DFT results

Q: What does r²SCAN give for ZrN (space group P63/mmc) (remark: doubtful)?
A: The mean Fermi velocity is 4.639 10⁵ m/s.

Q: What does GGA-PBEsol give for hexagonal RuHfN2 (space group P-6m2) (with the lattice vectors of HfZrN2) (remark: doubtful)?
A: The mean Fermi velocity is 2.294 10⁵ m/s.

Q: What does PBEsol+SOC give for orthorhombic NiPtS2 (space group Pmmm) (remark: doubtful)?
A: The mean Fermi velocity is 2.543 10⁵ m/s.

Q: What does LDA give for cubic RuSi (space group Fm-3m)?
A: The mean Fermi velocity is 3.650 10⁵ m/s and the energy relative to the P213 structure is 702.6 meV/atom.

Q: What does revPBE give for WMoN2 (space group P3m1) (+1% biaxial strain in the (10-10) plane) (remark: doubtful)?
A: The mean Fermi velocity is 3.459 10⁵ m/s.

Task: estimate the GGA-PBE result for hexagonal ZrHfN2 (space group P-6m2) (+3.6% [0001] uniaxial strain, lateral dimensions fixed) (remark: doubtful).
Answer: mean Fermi velocity 5.418 10⁵ m/s

Q: What does LDA give for hexagonal SnPd3 (space group P-6m2) (+1.2% (0001) biaxial strain)?
A: The mean Fermi velocity is 3.936 10⁵ m/s, the energy relative to the unstrained cell is 1.496 meV/atom and the mean in-plane stress, positive in tension is 1.396 GPa.

Q: What does LDA (VWN) give for Ti2PtCu (space group P4/mmm) (remark: doubtful)?
A: The mean Fermi velocity is 2.477 10⁵ m/s.

Task: estimate the AM05 result for rhombohedral AuPd (space group R-3m).
Answer: mean Fermi velocity 5.215 10⁵ m/s

Task: estimate the GGA-PBEsol result for cubic GaIn (space group Pm-3m) (remark: doubtful).
Answer: mean Fermi velocity 14.41 10⁵ m/s

Q: What does GGA-PBE give for hexagonal ZnNi (space group P-6m2) (remark: doubtful)?
A: The mean Fermi velocity is 4.353 10⁵ m/s.

Q: What does LDA (VWN) give for cubic ThSi2 (space group Fm-3m) (remark: doubtful)?
A: The mean Fermi velocity is 6.832 10⁵ m/s.

Task: estimate the LDA result for simple cubic Sb (pressure: 3 GPa).
Answer: mean Fermi velocity 16.24 10⁵ m/s

Q: What does AM05 give for tetragonal SnCaGe2 (space group P4/mmm) (remark: doubtful)?
A: The mean Fermi velocity is 6.589 10⁵ m/s.

Q: What does AM05 give for cubic PbCa3 (space group Pm-3m) (+1.6% axial strain in the [001] direction)?
A: The mean Fermi velocity is 2.473 10⁵ m/s.

Q: What does GGA-PBEsol give for alpha-Ta2C (space group P-3m1) (-2% (0001) biaxial strain) (remark: doubtful)?
A: The mean Fermi velocity is 3.884 10⁵ m/s.

Task: estimate the GGA-PBE result for Ag (space group Fm-3m).
Answer: mean Fermi velocity 13.88 10⁵ m/s, shear modulus (Hill average) 27.80 GPa, Young's modulus (Hill average) 75.81 GPa, elastic constant C11 112.5 GPa, elastic constant C12 82.56 GPa and elastic constant C44 42.06 GPa
Experiment gives Ag (Fm-3m) a shear modulus of 30.3 GPa (293 K, isotropic aggregate), a Young's modulus of 76 GPa (fcc, annealed), a C11 of 122.2 GPa (single crystal), a C12 of 93.67 GPa (fcc, single crystal, 300 K) and a C44 of 45.3 GPa (single crystal, 298 K).

Task: estimate the GGA-PBE result for orthorhombic CuCoC2 (space group Amm2).
Answer: mean Fermi velocity 2.288 10⁵ m/s, spin polarisation near the Fermi level -15.84 % and largest spin moment on one atom 0.873 μB

Task: estimate the MS2 result for fluorite-type Sn2Pt (remark: doubtful).
Answer: mean Fermi velocity 8.808 10⁵ m/s

Q: What does GGA-PBE give for Ni3Si (space group Pm-3m) (+2.4% biaxial strain in the (111) plane)?
A: The mean Fermi velocity is 1.657 10⁵ m/s, the energy relative to the unstrained cell is 17.24 meV/atom and the mean in-plane stress, positive in tension is 9.533 GPa.

Q: What does LDA give for Ge3C (space group P3m1) (+1.6% biaxial strain in the (0001) plane) (remark: doubtful)?
A: The mean Fermi velocity is 4.163 10⁵ m/s.

Q: What does r²SCAN give for NiW2 (space group Fm-3m) (remark: doubtful)?
A: The mean Fermi velocity is 3.742 10⁵ m/s.

Q: What does GGA-PBEsol give for hexagonal Ti2SiGe (space group P-6m2) (ε_biax = -2.4% in the (0001) plane, all other strains zero)?
A: The mean Fermi velocity is 3.007 10⁵ m/s, the energy relative to the unstrained cell is 14.55 meV/atom and the mean in-plane stress, positive in tension is -5.738 GPa.

Q: What does r²SCAN give for cubic SnAuZnLi (space group F-43m) (remark: doubtful)?
A: The mean Fermi velocity is 11.27 10⁵ m/s.

Task: estimate the LDA result for dhcp La (space group P6_3/mmc) (remark: doubtful).
Answer: mean Fermi velocity 2.490 10⁵ m/s

Task: estimate the GGA-PBEsol result for rhombohedral RuCo (space group R-3m) (with the lattice vectors of CoFe).
Answer: mean Fermi velocity 4.695 10⁵ m/s and largest spin moment on one atom 0.000 μB

Task: estimate the GGA-PBEsol result for B2 CoAl (space group Pm-3m) (remark: doubtful).
Answer: mean Fermi velocity 3.182 10⁵ m/s

Q: What does GGA-PBEsol give for Pt2AuAg (space group P2/m) (remark: doubtful)?
A: The mean Fermi velocity is 6.227 10⁵ m/s.

Task: estimate the GGA-PBEsol result for orthorhombic CaS3 (space group Pmm2) (pressure: 1 GPa).
Answer: mean Fermi velocity 13.54 10⁵ m/s

Task: estimate the GGA-PBE result for D022 Al3V (space group I4/mmm).
Answer: mean Fermi velocity 2.124 10⁵ m/s, shear modulus (Hill average) 99.38 GPa, Young's modulus (Hill average) 234.0 GPa, elastic constant C11 226.4 GPa, elastic constant C12 93.95 GPa and elastic constant C13 46.70 GPa

Task: estimate the LDA result for beta-brass (ZnCu) (remark: doubtful).
Answer: mean Fermi velocity 13.59 10⁵ m/s

Q: What does LDA give for L10 CuNi?
A: The mean Fermi velocity is 3.082 10⁵ m/s.